InAuO (Cmme)
functional: PBE+D4
DOS within ~0.2 eV of E_F: 0.077 states/eV per atom

InCu₂Ag₃ (P-6m2), +3% biaxial strain in the (0001) plane
functional: DFT (PBE)
DOS within ~0.2 eV of E_F: 0.288 states/eV per atom
avg. in-plane stress (+ = tension): 3.242 GPa

CrMnO4 (Cmmm), +2.4% uniaxial strain along [001], other dimensions held
functional: DFT (PBE)
DOS within ~0.2 eV of E_F: 0.287 states/eV per atom
degree of spin polarisation around E_F: -80.07 %
largest on-site spin moment: 2.532 μ_B
strain energy: 6.994 meV per atom
uniaxial normal stress (compression negative): 10.23 GPa

GaN (Fm-3m), on the lattice of ScN
functional: DFT (LDA)
remark: doubtful
DOS within ~0.2 eV of E_F: 0.092 states/eV per atom

Cu₃Pt₂Co₃ (P4mm), +5.4% shear strain between [001] and [110]
functional: DFT (LDA)
DOS within ~0.2 eV of E_F: 0.907 states/eV per atom
degree of spin polarisation around E_F: -51.92 %
largest on-site spin moment: 1.644 μ_B

Al₅Cu₃Co₂ (P4/mmm)
functional: DFT (r2SCAN)
remark: doubtful: the k-mesh, or the interpolation on it, may be too coarse
DOS within ~0.2 eV of E_F: 0.250 states/eV per atom
degree of spin polarisation around E_F: 13.42 %

ScCuCo2S4 (P4/mmm)
functional: SCAN
DOS within ~0.2 eV of E_F: 0.618 states/eV per atom
degree of spin polarisation around E_F: -34.04 %
largest on-site spin moment: 1.606 μ_B

Cu₂Mg₃O₅ (R-3m)
functional: DFT (PBE)
DOS within ~0.2 eV of E_F: 0.725 states/eV per atom
degree of spin polarisation around E_F: -100 %
largest on-site spin moment: 0.649 μ_B

TiNbCo4 (F-43m), +3% biaxial strain in the (110) plane
functional: revPBE
DOS within ~0.2 eV of E_F: 1.614 states/eV per atom

MnCoAlSi (F-43m), +1.5% uniaxial strain along [111]
functional: optB88-vdW
remark: doubtful
DOS within ~0.2 eV of E_F: 0.686 states/eV per atom

LiAg2Sb (Fm-3m)
functional: DFT (LDA)
DOS within ~0.2 eV of E_F: 0.121 states/eV per atom

In₂B₂P₃As (Pmm2), +1.5% biaxial strain in the (100) plane
functional: DFT (LDA)
DOS within ~0.2 eV of E_F: 0.171 states/eV per atom

CuAl (P4/mmm), on the lattice of TiAl
functional: LDA (VWN)
DOS within ~0.2 eV of E_F: 0.423 states/eV per atom

RhCo4 (R-3m), +1.5% uniaxial strain along [0001]
functional: SCAN
DOS within ~0.2 eV of E_F: 0.771 states/eV per atom
degree of spin polarisation around E_F: -63.05 %
largest on-site spin moment: 1.986 μ_B

MoNi (P2/m), on the lattice of NiFe
functional: DFT (PBE)
DOS within ~0.2 eV of E_F: 0.740 states/eV per atom

Nb₂S₅ (P2/m)
functional: DFT (LDA)
DOS within ~0.2 eV of E_F: 0.588 states/eV per atom

L21 Ni₂MnGe
functional: DFT (r2SCAN)
DOS within ~0.2 eV of E_F: 0.540 states/eV per atom
average Fermi velocity: 5.059 10⁵ m/s
degree of spin polarisation around E_F: -23.64 %
largest on-site spin moment: 3.675 μ_B

WTaTe₄ (P-6m2), -3% biaxial strain in the (0001) plane, other dimensions held
functional: DFT (LDA)
DOS within ~0.2 eV of E_F: 0.684 states/eV per atom
strain energy: 28.34 meV per atom
avg. in-plane stress (+ = tension): -6.273 GPa

WSiC₂ (P6₃mc), +3% uniaxial strain along [11-20], other dimensions held
functional: DFT (r2SCAN)
DOS within ~0.2 eV of E_F: 0.313 states/eV per atom

CdSiS₂ (P-6m2)
functional: rev-vdW-DF2
remark: doubtful
DOS within ~0.2 eV of E_F: 0.049 states/eV per atom

W2MoGe3Si3 (I4mm)
functional: DFT (LDA)
DOS within ~0.2 eV of E_F: 0.182 states/eV per atom

InLiO (P4/mmm)
functional: DFT (LDA)
DOS within ~0.2 eV of E_F: 0.148 states/eV per atom

ordered Sn₀.₂₅Si₀.₂₅Ge₀.₅ (R3m)
functional: WC
remark: doubtful
DOS within ~0.2 eV of E_F: 0.066 states/eV per atom

hafnium disulphide (P-3m1), on the lattice of NbS2
functional: r2SCAN+rVV10
DOS within ~0.2 eV of E_F: 0.057 states/eV per atom